First-principles data

- MgCdZnSe₃ [No. 8], neutral Mg vacancy, 36 atoms/cell: WC (remark: doubtful: the moment doesn't fit the electron count, so bands are partly filled on this k-mesh) net spin moment of the cell 1.534 μB, largest spin moment on one atom 0.321 μB
- NaCl-type SnSe, substitutional Zn impurity at the Sn site, sublattice concentration 1/16: DFT-r2SCAN (remark: doubtful: the cells may differ in a second way, such as a distortion that only some of them made, so their differences needn't come from the stated change) lattice constant a 6.082 Å, mean distance from the doped site to its 6 nearest neighbours 3.044 Å, change in volume per atom 2.763 %
- Ti₃Pt₂NiSi₃(010) [No. 44], 12.2 Å thick: BEEF-vdW ionization potential 4.55 eV
- BaZn2Al [R3m], (11-20) surface, 6.5 Å film: DFT-PBEsol (remark: doubtful) density of states within about 0.2 eV of the Fermi level 0.731 states/eV per atom
- FePtPdNi(112̄0) [No. 160], 4.0 Å thick: DFT-HSE06 work function 4.48 eV
- Fr4HgAsP [P21/m]: DFT-r2SCAN volume 48.8 Å³/atom
- KLiCrO4 [I-4], (100) surface, 8.3 Å film: DFT-PBEsol ionization potential 6.83 eV
- MgLaCuZn [F-43m], (110) surface, 9.7 Å film: vdW-DF density of states within about 0.2 eV of the Fermi level 0.612 states/eV per atom